DFT results

| compound | symmetry | system | method | remark | largest displacement magnitude among host-lattice atoms [Å] |
|---|---|---|---|---|---|
| monoclinic Co<sub>6</sub>Cu<sub>2</sub>Nb<sub>3</sub>Ta | Cm | neutral antisite Ta on the Nb sublattice (Ta<sub>Nb</sub>) (next to 10 Co, 2 Cu, 3 Nb and 1 Ta), 36-atom cell | r2SCAN meta-GGA | doubtful: the cells may differ in a second way, such as a distortion that only some of them made, so their differences needn't come from the stated change | 0.170 |
| tetragonal Si<sub>13</sub>Sn | I-4m2 | neutral interstitial H (H<sub>i</sub>), 28-atom cell | r2SCAN meta-GGA | - | 0.633 |
| hexagonal HfNSnZr | P-6m2 | neutral Zr interstitial (Zr<sub>i</sub>), 32-atom cell | r2SCAN meta-GGA | - | 1.977 |
| Ta2W3C5 | P-6m2 | neutral C interstitial, 40-atom cell | r2SCAN meta-GGA | - | 0.075 |